{"compound": "trigonal U₃CS₂", "space_group": "P3̄m1, no. 164", "method": "r2SCAN", "enthalpy of formation [eV per atom]": -1.26}